Computed values

Within SCAN, W$_2$MoC (space group Cmcm) (remark: doubtful: it includes the strain energy of another functional's geometry) is found to have a heat of formation of 0.21 eV per atom.
PtTa$_3$S$_4$Te$_4$ (space group R3m) was studied in DFT-PBEsol, where its cell volume per atom equals 22.8 Å³/atom.
SnSr$_3$H$_2$ (space group Cmcm) was studied in DFT-PBEsol (remark: doubtful: the gap is so narrow that the bands may be crossed or inverted), where its computed smallest valence-to-conduction band gap at the same k-point equals 0.091 eV.
Zn$_3$CdS$_2$Se$_2$ (space group Cmm2) was studied in DFT-PBEsol, where its effective mass of electrons equals 0.12 m_0.
Within DFT-PBEsol, PtCo$_2$ (space group C2/m) (all spins aligned parallel) is found to have a total magnetic moment per atom of 1.25 μB per atom.
Within DFT-r2SCAN, SnHf$_2$O (space group Fdd2) (pressure: 2 GPa) is found to have a cell volume per atom of 17.9 Å³/atom.
Cd$_4$Mg$_3$Se$_7$ (space group R3m) was studied in HLE16, where its effective mass of electrons equals 0.27 m_0.
Within PET-OMat-S (machine-learned potential), Al$_3$BAs$_3$Sb (space group Amm2) is found to have a cell volume per atom of 22.4 Å³/atom.
Within vdW-DF-cx, VSe (space group Cmcm) is found to have a maximum local spin moment of 2.132 μB.
Mo2SSe3 (space group Cm) was studied in GFN1-xTB (tight binding) (remark: doubtful: it relaxed to a cell whose proportions differ from the given one's by over 8%), where its cell volume per atom equals 19.6 Å³/atom.
CdInAgSiSe$_4$ (space group I$\bar{4}$) was studied in DFT-r2SCAN, where its computed smallest valence-to-conduction band gap at the same k-point equals 1.228 eV.
Within r²SCAN+rVV10, Al$_4$RuRh$_2$ (space group R3m) ((0001) in-plane biaxial strain of +1%) is found to have a cell volume per atom of 14.5 Å³/atom.
Within PET-OMat-S (machine-learned potential), Ga$_2$Cr$_5$Ti (space group P$\bar{4}$m2) is found to have a single-crystal elastic constant C44 of 77.88 GPa, a VRH Poisson's ratio of 0.261, a longitudinal sound speed in the polycrystalline material of 6.046 km/s, a v$_t$ (polycrystal) of 3.440 km/s and a Debye temperature from elastic constants of 487.5 K.
Mg$_2$Ni$_3$Pt$_3$ (space group Pmmm) (using the Pt$_3$Ni$_3$Zn$_2$ cell parameters) was studied in DFT-r2SCAN, where its mean nearest-neighbour distance equals 2.590 Å and its average distance from the Mg site to its 12 nearest neighbors equals 2.647 Å.
Within r²SCAN+D3(BJ), TcF$_6$ (space group R$\bar{3}$) (pressure: 1 GPa) is found to have a relative change in volume ΔV/V$_0$ of -5.668 %.
Within DFT-HSE06, La2TaNbO8 (space group C2) (-0.8% biaxial strain in the (100) plane) is found to have a unit cell dimension a of 7.237 Å, a lattice constant b of 11.39 Å, a cell parameter along the c axis of 5.119 Å, a density ρ of 6.903 g/cm^3, a mean nearest-neighbour distance of 1.974 Å and a smallest first-neighbour distance of oxygen of 1.838 Å.